Calculated properties

cubic Y2O3 [Ia-3], vacancy of O next to a vacancy of O, charge -1, spin 1/2, about C2 symmetry, nucleus: Y with 6 O at 2.24 to 2.38 Å, 3.95 Å from the atom with the most spin, mean of 2 alike by DD-PBE0 on HSE06 geometries (remark: hardly checked against measurements for such a metal; the orbital term is left out, and may be large; the isotropic part lacks core polarization) -> A_iso(⁸⁹Y) -3.40 MHz, ⁸⁹Y dipolar hyperfine coupling constant T (A∥ = A_iso + 2T) -1.11 MHz